Computed values

compound  symmetry  functional  mean atomic volume [Å³ per atom]
hexagonal AlGa3O4F4  P-6m2, no. 187  HISS+SOC  11.2
trigonal strontium calcium silver phosphide (SrCaAg2P2)  P-3m1, no. 164  r²SCAN  22.1
Sc3HfNb2P6  C2/m  PBEsol  17.0
monoclinic lutetium scandium aluminum sulfide (LuScAl4S8)  C2/m, no. 12  HISS  19.4
orthorhombic Fe-Ni-Pd compound FeNiPd7  Fmm2, no. 42  EAM (force field)  14.1
orthorhombic tantalum molybdenum nitride (Ta5MoN6)  Imm2, no. 44  PET-MAD-S 1.6 (machine-learned potential)  11.3
orthorhombic InAl3AsP3  Amm2, no. 38  PBEsol  22.2
orthorhombic Rb2TlAsO4  Imm2, no. 44  LDA  18.9